When C14H10O2N2Cl2 in P-1 is calculated with r2SCAN+rVV10, the dNN(H–O) is 1.00 Å, the dNN(C–H) is 1.08 Å, the dNN(C–N) is 1.30 Å, the dNN(C–O) is 1.34 Å, the nearest-neighbour C–C distance is 1.38 Å and the dNN(C–Cl) is 1.74 Å.
When Ti3WAl in C2/m is calculated with r2SCAN, the nearest-neighbour W–W distance is 2.64 Å, the dNN(Ti–W) is 2.69 Å and the nearest-neighbour Al–Al distance is 2.70 Å.
When ErMoO4F in P21/c is calculated with r2SCAN, the dNN(Mo–O) is 1.73 Å and the dNN(Er–F) is 2.19 Å.
When Sr5Si3 in I4/mcm is calculated with r2SCAN, the nearest-neighbour Si–Si distance is 2.46 Å and the dNN(Sr–Si) is 3.27 Å.
When SrGe5 in Imma is calculated with r2SCAN, the nearest-neighbour Ge–Ge distance is 2.57 Å and the dNN(Sr–Ge) is 3.21 Å.
When Tl2HgBe2F8 in R-3m is calculated with r2SCAN+rVV10, the dNN(Be–F) is 1.51 Å, the dNN(Hg–F) is 2.36 Å and the dNN(Tl–F) is 2.46 Å.
We ran r2SCAN+rVV10 on C28H46Li2N4 in P-1 and found that its dNN(C–H) is 1.08 Å, its nearest-neighbour C–C distance is 1.37 Å, its dNN(C–N) is 1.46 Å and its dNN(Li–N) is 2.11 Å.
When Ta4GeSi in P4/mcc is calculated with r2SCAN, the nearest-neighbour Ge–Ge distance is 2.56 Å, the nearest-neighbour Si–Si distance is 2.56 Å and the dNN(Ta–Si) is 2.61 Å.